Calculated properties

Q: What does HSE12s give for Co2MnAl [P4/mmm]?
A: The net magnetic moment μ is 1.97 Bohr magnetons per atom.
In experiments on Co2MnAl (Fm-3m), the saturation moment per atom is 1 μB.

Q: What does r²SCAN give for NbCo3 [Fmmm, orthorhombic]?
A: The net magnetic moment μ is 0.75 Bohr magnetons per atom.
As measured, NbCo3 (C15, Fd-3m) has a saturation moment per atom of 0.128 μB.

Task: estimate the AM05 result for MnIr2Al3 [P4/mmm].
Answer: net magnetic moment μ 0.26 Bohr magnetons per atom

Task: estimate the LDA result for NiGaO3 [P63/mmc, hexagonal] (biaxially strained by +1% in the (11-20) plane, cell otherwise fixed).
Answer: net magnetic moment μ 0.20 Bohr magnetons per atom

Q: What does r²SCAN give for ordered MnS0.8Se0.2 [Cm, monoclinic] (at the lattice parameters of Cd5S4Se)?
A: The net magnetic moment μ is 2.50 Bohr magnetons per atom.

Q: What does rVV10 give for FeCo2PtN [P4/mmm, tetragonal]?
A: The net magnetic moment μ is 1.22 Bohr magnetons per atom.

Task: estimate the HSE06 result for MnFeInGa [Pmmm] (-2% biaxial strain in the (010) plane).
Answer: net magnetic moment μ 1.67 Bohr magnetons per atom

Q: What does r2SCAN+rVV10 give for BaCoPtP2 [I-4m2, tetragonal]?
A: The net magnetic moment μ is 0.31 Bohr magnetons per atom.